Simulation summary

When ordered Ba1.75Ca0.25NbVO6 (space group Cm, No. 8) (element: Ca) is calculated with harmonic phonons (r²SCAN+U, with PBEsol+U's Born charges), the root-mean-square displacement of Ca along one axis at 0 K by r2SCAN+U is 0.0856 Å and the root-mean-square displacement of Ca along one axis at 298 K by r2SCAN+U is 0.254 Å.